Computed values

compound	space group	system	method	remark	substitution energy E$_{sub}$ [eV]
SrPt$_3$P	#12	La-on-Sr substitution, 1 in 6	r2SCAN+rVV10+SOC	doubtful: it includes the strain energy of another functional's geometry	-1.20
Ta$_2$Pt$_9$Al	#123	Ti-on-Ta substitution, 1 in 4	r2SCAN+D3(BJ)	-	-1.39